{"formula": "low-cristobalite SiO2(101) (single-silanol coverage: 4.9 nm⁻²)", "case": "band of the bend of OH bonded to Si (mixed with the Si-O stretch of OH bonded to Si; motion of the slab's own bonds; the higher in wavenumber of 2 such; 2 modes per cell) at the reacting site before the step O-SiMe3* + SiCl4 → O-SiCl3* + SiMe3Cl (earlier: SiMe3(NMe2) binds at O-H and loses NMe2 as HNMe2), A_cell = 1.6 nm²", "xc": "DFT (PBEsol)", "remark": "not checked against measurements; rough, from few k-points", "infrared intensity (per cell, summed over both in-plane directions) [km/mol]": 230}